- H|Ge1Si1|Cl at −1.5% strain with 17×10¹² holes per cm²: Quantum ESPRESSO (PBE, charged gate) electric-field-induced band gap shift 40 meV, capacitive effective thickness 1.67 nm
- CH3|Ge2|Br at +0.45% strain with 6×10¹² holes per cm²: Quantum ESPRESSO (PBE, charged gate) electric-field-induced band gap shift -20 meV
- H|Ge2Si1|H at −0.98% strain with 6×10¹² electrons per cm²: DFT (r2SCAN) electric-field-induced band gap shift 81 meV, gate voltage 1.72 V, capacitive effective thickness 1.85 nm
- CN|Si2|CN at +2% strain with 20×10¹² holes per cm²: our DFT code (LDA, charged gate) electric-field-induced band gap shift -8 meV, gate voltage -6.37 V, capacitive effective thickness 1.70 nm
- H/Ge$_1$Si$_2$/H slab at an electron doping level of 5×10¹² cm⁻²: our DFT code (LDA, rigid bands) electric-field-induced band gap shift 73 meV
- H|Si1Ge2Si1|NC at +3% strain with 10.5×10¹² electrons per cm²: our DFT code (LDA, charged gate) electric-field-induced band gap shift -31 meV